First-principles data

Q: What does r2SCAN+rVV10 give for CaZrBi2 (space group R-3m)?
A: The field gradient Vzz (Ca) is 0.21 ×10²¹ V/m², the field gradient's asymmetry (Ca) is 0.00, the quadrupole coupling size (Ca) is 0.208 MHz, the highest NQR line (Ca) is 0.045 MHz, the field gradient Vzz (Zr) is -2.73 ×10²¹ V/m² and the field gradient's asymmetry (Zr) is 0.00.